With rev-vdW-DF2, we obtain for Ga in place of one Si atom in the top plane of the Si-terminated MnP-type RhSi(011) surface (axes b < a < c) a Ga height above the topmost atoms of the clean surface of 0.22 angstrom, a Ga off-centering distance of 0.22 angstrom, a minimum Ga–Rh interatomic distance of 2.48 angstrom, a minimum Ga–Si interatomic distance of 2.62 angstrom, a Bader charge on Ga of 0.44 e and a max. host atom displacement of 0.10 angstrom. Calculations on Si in place of one Ti atom 1.0 Å below the Si-terminated C54-TiSi2(111) surface (axes a < b < c) with r2SCAN+rVV10 on rescaled rev-vdW-DF2 geometries (remark: the same calculation in rev-vdW-DF2 missed its lab check on pure metals; the clean surface is partly reconstructed; a whole plane shifted sideways, so it may depend on the slab's size) yield an E$_{sub}$ (Si replacing Ti, solid Si and Ti as references) of 2.90 eV and an E$_{segr}$ from a like site at 4.7 Å depth to this site (negative if exothermic) of -1.55 eV. With r2SCAN, we obtain for an O atom (bonded to 4 In; 2.83 Å from the defect) at an O vacancy holding one H (charge +1; as H on metal; the missing O was bonded to 3 In; nearest metals In at 2.1 Å, In at 2.3 Å, In at 3.1 Å, In at 3.7 Å and In at 3.9 Å) in amorphous form of In$_{2}$O$_{3}$ (remark: not checked against measurements; a learned potential made the glass; includes a lasting rearrangement of the glass; without the cell's charged background, about 0.2 eV higher per unit of positive charge; with the core hole its sign may differ) an initial-state O 1s core-level shift (CLS) from the mean O binding energy in the defect-free film of -0.08 eV and an initial-state ΔBE(O 1s) vs. the same atom without the defect of -0.02 eV. With transition-state theory on ωB97M-V//r2SCAN+rVV10, we obtain for MoO2Cl2 adsorbed on a full inhibitor layer of (dimethylamino)trimethylsilane (bound by SiMe3(NMe2) + H* → SiC3H9* + C2H7N; 0.7 per nm²) on methylated amorphous SiO2 (a model of SiOCH), with 2.8 Si-CH3 and 1.4 OH per nm² (1.45 nm² cell) (remark: not checked against measurements; one patch of a glass that a learned potential made; the slab may have a lower form; with estimated vibrations) a log10 of the molecular desorption rate constant in s⁻¹ at 250 °C of 13.0. Calculations on the reaction C2H2* → 2 CH* on Al-terminated γ-TiAl(110) with r2SCAN+rVV10//rev-vdW-DF2 (remark: the same calculation in rev-vdW-DF2 missed its lab check; the slab's lower magnetic state isn't used) yield a reaction barrier measured from the adsorbed reactant of 0.35 eV and a saddle-point energy with respect to the gaseous reactant of -2.50 eV. Calculations on wurtzite-type AlN with Sc substituting 41.7% of the cations in c-axis-oriented columns (stress-free, Al28Sc20N48 cell) with r2SCAN+rVV10 yield an effective coordination of Al atoms of 4.0, a mean bond distance of Al to its bonded neighbours of 1.902 angstrom, an effective coordination of Sc atoms of 4.0, a mean bond distance of Sc to its bonded neighbours of 2.091 angstrom, an effective coordination of N atoms of 3.8 and a mean bond distance of N to its bonded neighbours of 1.959 angstrom. Calculations on the etch step *ReCl2 + *Cl → ReCl3(g) (the Re is an adatom, and takes Cl from the terrace) on Re(0001) with 5.7 Cl/nm² on the terrace (1.05 nm² cell) with RPBE//r2SCAN+rVV10 (remark: not checked against measurements; the open-shell product is less sure) yield an effective activation energy E$_{a}$,eff (largest uphill climb from any state to a later one, desorption included) of 3.23 eV. Calculations on the removal of one surface atom as SiF3(g) on Si(110) terminated with 1 ML H (one per top Si atom) and loaded with 2.4 HF/nm² (1.25 nm² cell) with r2SCAN+rVV10 (remark: not checked against measurements; a rebuilt layer, which a real surface needn't reach; an upper bound) yield an E$_{removal}$ (easiest site found, any ligands from the surface) of 3.08 eV. With ωB97X-D3(BJ), we obtain for gaseous Mo(Me-amd)⁺ (quintet, cation of: (N,N'-dimethylacetamidinato)molybdenum) a ZPE of 3.592 eV. With r2SCAN-D4//ωB97X-D3(BJ), we obtain for the gas-phase dissociative ionization e⁻ + InMe(NHMe) → In(NHMe) + CH3⁺ + 2 e⁻ (remark: not checked against measurements) an E$_{th}$ (thermochemical, 0 K) of 10.94 eV. With rev-vdW-DF2, we obtain for an ordered monolayer of the silanetriol C12H12O3Si (O-H* + R-Si(OH)3 → O-Si(OH)2R* + H2O, R = biphenyl-4-yl) on hydroxylated α-Al2O3(0001), with 15.3 bridging OH per nm² (3.41 molecules per nm², 2 per cell) (remark: this kind of calculation missed its lab check; the silanes aren't cross-linked) a monolayer thickness (top atom of the uncoated surface to top atom of the molecules, excluding H) of 9.0 angstrom. With HISS, we obtain for one added water molecule (whole or as two hydroxyls) in amorphous Ga-Zn oxide (Ga:Zn = 1:1) (at a site beside a void where it rests at charge 0 as two hydroxyls, with O bonded to Ga at 2.01 Å, Zn at 2.10 Å, Ga at 2.14 Å, and O bonded to Ga at 2.01 Å, Zn at 2.04 Å) (remark: a learned potential made the glass; not checked against measurements, and a related check on crystals missed; one site in one model) an energy difference ΔE (two hydroxyls minus intact molecule) of -0.15 eV. Calculations on an O atom (bonded to 2 In, 1 Ga and 1 Zn; 3.82 Å from the defect) at an O vacancy (charge 0; the missing O was bonded to 2 In, 1 Ga and 1 Zn; nearest metals In at 2.1 Å, Zn at 2.2 Å, In at 2.3 Å, Ga at 2.4 Å and Zn at 3.3 Å) in amorphous form of InGaZnO$_{4}$ with r2SCAN (remark: not checked against measurements; a learned potential made the glass; with the core hole its sign may differ) yield an initial-state O 1s core-level shift (CLS) from the mean O binding energy in the defect-free film of 0.68 eV and an initial-state ΔBE(O 1s) vs. the same atom without the defect of 0.07 eV. With HSE06 on r2SCAN+rVV10 geometries, we obtain for a free-standing (112)-oriented anatase TiO$_{2}$ film (I41/amd, 6 cation layers thick) (at +2% biaxial strain, bare) (remark: not checked against measurements; these methods wrongly put other TiO2 phases below rutile) an energy relative to the bulk rutile (P42/mnm) phase without strain of 184.8 meV per cation and an energy of the equally strained crystal that it was cut from relative to the bulk rutile (P42/mnm) phase without strain of -68.3 meV per cation. Calculations on the elementary step PH$_{2}$* → PH* + H* on β-Mo$_{2}$N(001) (Mo/N termination) with harmonic transition-state theory on rev-vdW-DF2 (remark: this method missed its lab check on barriers; the program warned about an electronic state; the saddle is mainly another motion than the bond's breaking) yield a log₁₀(k_−1/s⁻¹), reverse step, per site with θ = 1 for each reacting adsorbate, T = 300 °C of 1.4. With PBEsol (partly with r2SCAN force constants) + T-matrix and Boltzmann transport, we obtain for Si$_{N}$ in wurtzite gallium nitride (charge -1, no free-carrier scattering, 1e20 defects/cm³) (remark: the same calculation in r2SCAN missed its lab check on dopants that give free carriers; the defect's scattering is probably a little low; the change in the bonds probably reaches beyond the atoms calculated) an in-plane (⊥ c) lattice thermal conductivity at 300 K of 116 W m⁻¹ K⁻¹ and a κ$_{L}$ ∥ c at 300 K of 117 W m⁻¹ K⁻¹.